## CdZnTe2 (R3m), interstitial Cd
HSE results
remark: further charges may be stable
(2+/+) charge transition level above the VBM: 1.42 eV
(2+/+) charge transition level below the CBM: 0.27 eV
(+/0) charge transition level above the VBM: 1.44 eV
(+/0) charge transition level below the CBM: 0.25 eV

## F4MoO2Rb2 (No. 40), vanadium atom occupying a Mo lattice site
HSE results
(+/0) charge transition level above the VBM: 1.95 eV
(+/0) charge transition level below the CBM: 3.16 eV
(0/−) charge transition level above the VBM: 2.35 eV
(0/−) charge transition level below the CBM: 2.77 eV

## β-Si3N4 (P63/m), Hf on Si's site next to O on N's site
r²SCAN results
remark: the host may rearrange around Hf_Si–O_N(-1)
(+/−) charge transition level above the VBM: 3.17 eV
(−/3−) charge transition level above the VBM: 3.80 eV

## Ga3LaO7Sr (No. 35), Zr atom occupying a La lattice site
HSE results
(+/−) charge transition level above the VBM: 4.45 eV
(+/−) charge transition level below the CBM: 0.59 eV

## BBaO4Sb (No. 62), F atom occupying an O lattice site, crystallographic site 4c, frac. coords. [0.41, 0.25, 0.58]
HSE results
(+/−) charge transition level above the VBM: 3.18 eV
(+/−) charge transition level below the CBM: 1.66 eV

## kesterite Cu2S4SnZn, Sn-on-Zn antisite defect
HSE results
remark: further charges may be stable
(2+/+) charge transition level above the VBM: 0.59 eV
(2+/+) charge transition level below the CBM: 0.72 eV
(+/0) charge transition level above the VBM: 0.79 eV
(+/0) charge transition level below the CBM: 0.52 eV

## GeNbRh (No. 216), vacancy on the Nb sublattice
r²SCAN with HSE06 band edges results
(2−/3−) charge transition level above the VBM: 1.17 eV
(2−/3−) charge transition level below the CBM: 0.18 eV

## Cd3SSe2 (No. 9), F atom occupying a Se lattice site, Wyckoff position 4a (0.38, 0.25, 0.63)
r²SCAN+rVV10 with HSE06 band edges results
(+/0) charge transition level above the VBM: 1.67 eV
(+/0) charge transition level below the CBM: 0.02 eV